First-principles data

Crystal & Symmetry & System & Functional & Result \\
\hline
monoclinic ordered AgAlTe$_{1.5}$S$_{0.5}$ & C2, no. 5 & $\mathrm{Cr_{Al}}$ defect & r2SCAN+rVV10 with HSE06 band edges & zero-phonon line energy E$_{ZPL}$ for capture of a hole by the defect with charge -1 1.20 eV; d$_{FC}$ (hole capture, initial charge state -1) 0.17 eV; ⟨ħω⟩ (h⁺ capture, initial q = -1) 25 meV; Huang–Rhys factor (lower bound) for hole capture in the -1 charge state 6.8; classical activation barrier to radiationless hole capture at a centre of charge -1 1.58 eV; luminescence peak if a centre of charge -1 captures a hole radiatively 1.03 eV \\
rhombohedral CsBiF$_6$ (caesium hexafluorobismuthate) & R$\bar{3}$, no. 148 & $\mathrm{H_{i}}$ defect & r2SCAN with HSE06 band edges & zero-phonon line energy E$_{ZPL}$ for capture of a hole by the defect with charge 0 3.58 eV; d$_{FC}$ (hole capture, initial charge state 0) 1.36 eV; ⟨ħω⟩ (h⁺ capture, initial q = 0) 62 meV; classical activation barrier to radiationless hole capture at a centre of charge 0 0.90 eV; luminescence peak if a centre of charge 0 captures a hole radiatively 2.22 eV; full width at half maximum of the emission band at room temperature for hole capture at charge 0 0.75 eV \\
monoclinic NaZnPO$_4$ (sodium zinc orthophosphate) & P2$_1$/c, no. 14 & $\mathrm{O_{i}}$ defect & r2SCAN with HSE06 band edges & zero-phonon transition energy for electron capture by the q = -1 defect 1.56 eV; lattice reorganization energy λ (e⁻ capture, initial q = -1) 1.72 eV; average phonon energy for electron capture in charge state -1 70 meV; Huang–Rhys factor (lower bound) for electron capture in the -1 charge state 24.5; configuration-coordinate crossing-point barrier for electron capture by the -1 charge state 0.00 eV \\
Ge(SeO3)2 & Pa-3 & Ga on Ge's site & r2SCAN with HSE06 band edges & zero-phonon transition energy for electron capture by the q = 0 defect 3.93 eV; lattice reorganization energy λ (e⁻ capture, initial q = 0) 1.03 eV; average phonon energy for electron capture in charge state 0 62 meV; Huang–Rhys factor (lower bound) for electron capture in the 0 charge state 16.7; configuration-coordinate crossing-point barrier for electron capture by the 0 charge state 2.04 eV; E$_{em}$ (radiative e⁻ capture, initial charge 0) 2.90 eV \\